rSCAN run on Sc6AlSnC2 (Fm-3m) (remark: doubtful: it includes the strain energy of another functional's geometry) finished: ΔE_f = -0.86 eV/atom
r2SCAN run on CaPdSi (P4/nmm) finished: bulk resistivity × MFP, c direction = 31.27 10⁻¹⁶ Ω m²
OFR2 run on MgAgInGa (Cm) finished: cell volume per atom = 20.4 A^3/atom
LDA run on B2Al2P3As (P3m1) (remark: doubtful) finished: average electronic part of the relative permittivity = 10.11, static refractive index n(0) averaged over directions = 3.180
SevenNet-l3i5 (machine-learned potential) run on LiAuTe2 (P3m1) finished: lowest q = 0 optical phonon frequency ν_opt (minus sign if imaginary) = 11.63 cm⁻¹
MACE-MPA-0 (machine-learned potential) run on GeSi8C (R3m) finished: lowest q = 0 optical phonon frequency ν_opt (minus sign if imaginary) = 67.24 cm⁻¹
r2SCAN run on CaAg2Se2 (P-3m1), on the lattice of SrAg2Se2 (remark: without LO-TO splitting) finished: top zone-centre optical mode = 170 cm⁻¹
LAK run on NiSnF6 (R-3), -3% uniaxial strain along [0001] finished: magnetic moment = 0.25 μB per atom
r2SCAN run on TaHfSi (Fmmm), in the TaNbSi lattice finished: room-temperature resistivity = 22.3 uOhm cm
HISS run on ScZrN2 (P4/mmm), -0.5% uniaxial strain along [110] finished: lowest q = 0 optical phonon frequency ν_opt (minus sign if imaginary) = 256.8 cm⁻¹
rev-vdW-DF2 run on AlB2-type TaB2 (P6/mmm) finished: ΔE_f = -0.69 eV/atom [measured: formation enthalpy -209.2 kJ/mol (hexagonal, 298 K)]
r2SCAN+D3(BJ) run on ordered MgScMo0.5W0.5O4 (C2/m) (remark: not the ground state; doubtful: the cells may be in different spin or electronic states, so their differences needn't come from the stated change) finished: ΔE_f = -2.79 eV/atom
PBEsol run on Ti4WGa3 (P4/mmm) finished: cell volume per atom = 15.3 A^3/atom
HSE06 run on ordered Cd0.75Hg0.25S0.25Se0.5Te0.25 (Cm) finished: conduction-band effective mass = 0.09 mₑ
rSCAN run on AsVO4 (I41/amd) finished: conduction-band effective mass = 0.75 mₑ
RPA@r2SCAN run on TaMo2N3 (R32) finished: energy of mixing ΔE_mix (reference states: MoN and TaN, both in space group P-6m2) = -0.079 meV atom⁻¹
PET-MAD-S 1.6+D3(BJ) (machine-learned potential) run on CsCu3Se2 (P-3m1) finished: Voigt–Reuss–Hill shear modulus = 6.63 GPa, VRH Young's modulus = 17.79 GPa, elastic stiffness c11 = 34.59 GPa, elastic stiffness c12 = 12.05 GPa, elastic stiffness c13 = 16.18 GPa, elastic stiffness c33 = 18.25 GPa
HSE06+D3 run on AgHS (Aem2), +0.75% biaxial strain in the (100) plane finished: maximum distance from Ag to its first-shell neighbors = 2.370 angstrom, out-of-plane strain normal to (100) = -1.036 %
SCAN+rVV10 run on Pt4S3Se2Te3 (P3m1) finished: cell volume per atom = 21.8 A^3/atom
TASK run on Bi2O2Se (I4/mmm), under +1.2% shear between [100] and [001] finished: theoretical smallest direct gap = 2.332 eV
PET-OMat-S (machine-learned potential) run on Sc2LuAlO6 (R-3) finished: lowest q = 0 optical phonon frequency ν_opt (minus sign if imaginary) = 127.4 cm⁻¹, average κ_L at 300 K = 7.824 W/m·K, lattice thermal conductivity perpendicular to the c axis at 300 K = 8.386 W/m·K, c-axis lattice thermal conductivity at 300 K = 6.699 W/m·K, isotopically pure lattice thermal conductivity κ_pure at 300 K, averaged over x, y and z = 7.826 W/m·K
LDA run on BaSr3H4P4 (Imm2) finished: ΔE_f = -0.75 eV/atom
WC run on PbLaLiSeTe2 (Cmcm) (remark: doubtful: it includes the strain energy of another functional's geometry) finished: ΔE_f = -1.09 eV/atom
r2SCAN+SOC run on Sr2LaFe3O9 (P-3m1) finished: D(E) averaged from about 0.4 eV below to about 0.4 eV above E_F = 0.222 states/eV per atom, highest spin magnetic moment among all atomic sites = 3.481 μ_B, maximum absolute site-resolved orbital moment m_orb = 0.024 μ_B [measured: Sr2LaFe3O9 (phase not stated): ordered moment 2.8 μB (for Fe, Fe5+ site, charge-ordered state, approximate, neutron diffraction)]